{"formula": "α-Al₂O₃", "sg": "R3̄c, rhombohedral", "case": "vacancy-silicon pair (V_O–Si_Al), charge 0, spin 1/2, about C1 symmetry, nucleus: Al with 5 O at 1.85 to 2.00 Å, 3.48 Å from the atom with the most spin", "xc": "PBEsol on HSE06 geometries", "remark": "this charge is never the stable one", "²⁷Al quadrupolar coupling constant [MHz]": -2.74, "∫(ρ↑ − ρ↓) dV over the atom's Voronoi cell [electrons]": 0.147}
{"formula": "wurtzite AlN", "case": "oxygen interstitial (Oᵢ), charge -1, spin 1/2, about Cs symmetry, nucleus: Al with 4 N at 1.84 to 1.89 Å, 3.68 Å from the atom with the most spin, mean of 2 alike", "xc": "HSE06", "remark": "this charge is never the stable one", "²⁷Al quadrupolar coupling constant [MHz]": -2.59, "electric field gradient asymmetry parameter": 0.31, "∫(ρ↑ − ρ↓) dV over the atom's Voronoi cell [electrons]": 0.006, "PAW-sphere p spin population of the atom [electrons]": 0.001, "d contribution to the site's PAW-sphere spin magnetisation [electrons]": 0.002}